A surface O atom (bonded to Si, and to Hf of the adsorbate; 0.3 Å below the adsorbate-free surface's top heavy atom) beside the adsorbed product of the step O-Hf(NEt2)3* + H2O → O-Hf(NEt2)2(OH)* + HNEt2 (earlier: Hf(NEt2)4 binds at O-H and loses NEt2 as HNEt2) on (101)-oriented α-cristobalite SiO2 with a single-silanol surface concentration of 4.9 × 10¹⁴ cm⁻² (adsorbate coverage of 0.61 per nm²) was studied in r2SCAN+rVV10 (remark: the product may have lower forms), where its length of the O–Si bond equals 1.59 Å and its length of the O-Hf bond to the adsorbed species equals 1.98 Å.